DFT results

formula  symmetry  case  functional  result  experimental value
KBiHfS4  Pmma  -  r2SCAN+rVV10  computed E<sub>g</sub> (direct) 1.72 eV  -
MnFe2As3  P63/mmc  -  DFT-r2SCAN  largest site-resolved magnetic moment 3.24 μ_B; magnetic polarization J 0.00 T; spin polarization ratio at the Fermi energy (absolute value) 0.0 %; E(lowest non-FM order) − E(FM) -54.9 meV per magnetic atom  -
Na4Fe2O5  P-1  double counting: following, kelvin: 600  PBEsol+DMFT at 600 K  DMFT magnetic-ion character of the band-edge states (lesser of the two edge values, 0 if there is no gap or a broad band defines it) 43 %  -
Li<sub>2</sub>Fe<sub>3</sub>TeO<sub>8</sub>  C2/m  -  r2SCAN+U  magnetic moment per atom 0.00 μB/atom  -
Sr<sub>2</sub>C<sub>3</sub>ON<sub>4</sub>(CO<sub>3</sub>)  P1  -  r2SCAN+rVV10  modulus of elasticity in shear 31 GPa; modulus of elasticity 81 GPa  -
HgBe<sub>2</sub>O<sub>3</sub>  Cmmm  -  DFT-r2SCAN  V/N 10.9 Å3/atom  -
P4S3Cl2  P21/m  -  r2SCAN+D4  magnetic moment per atom 0.00 μB/atom  -
tin monoxide  P6<sub>3</sub>/m  -  DFT-PBE  enthalpy of formation -1.14 eV per atom  SnO (P4/nmm): formation enthalpy = -67.7 kcal/mol (291 K)